r2SCAN+D3(BJ) run on InYS3 [Cmc21] finished: formation energy = -1.62 eV/atom
SCAN run on Sc3LaS6 [Imm2] finished: calculated smallest direct gap = 1.393 eV
EV93 run on VTiMgO4 [Cm] (remark: not the ground state) finished: magnetic moment = 0.34 μB/atom
PBEsol+U run on SrFeBi2O6 [R3] finished: largest spin moment on one atom = 4.086 μB
PBEsol run on PbInTi4N2 [P-6m2], -2.4% biaxial strain in the (0001) plane finished: density of states within about 0.2 eV of the Fermi level = 0.654 states/eV per atom, energy relative to the unstrained cell = 10.61 meV/atom, mean in-plane stress, positive in tension = -3.398 GPa
HSE03 run on Hf2La2O5Se2 [I4/mmm], -1.5% biaxial strain in the (001) plane finished: calculated smallest direct gap = 2.439 eV
rigid-ion Morse (force field) run on anatase-type stannic oxide finished: bulk modulus = 168 GPa [experiment: SnO2 (rutile, P42/mnm): bulk modulus = 212.3 GPa]
CHGNet 0.3.0 (machine-learned potential) run on Ba2IrPdO6 [Fm-3m] finished: shear modulus (Hill average) = 16.95 GPa, Young's modulus (Hill average) = 48.24 GPa, elastic constant C11 = 115.4 GPa, elastic constant C12 = 99.00 GPa, elastic constant C44 = 27.45 GPa, Poisson's ratio (Hill average) = 0.423